Computed values

Na3PO4 [No. 31] (compare: structure) was studied in RPBE, where its volume V from the Hammer–Hansen–Nørskov functional (RPBE) equals 14.84 Å3/atom and its E_form (GGA-RPBE) equals -2.055 eV atom⁻¹. When Na3PO4 (tetragonal, P-421c) is measured, the formation enthalpy is -1917 kJ/mol (298 K).
CdUO4 [No. 65] was studied in Boltzmann equation in PBEsol, where its average lattice thermal conductivity at 300 K (PBEsol) equals 8.80 W m-1 K-1.
Within r2SCAN, of the electrons alone, at long wavelengths, AcTaO4 [No. 36] is found to have an optical index n of 2.127 and a linear birefringence of 0.067.
CsKSn2As2 [Pm] was studied in r²SCAN, where its atomic volume equals 35.4 Å3/atom.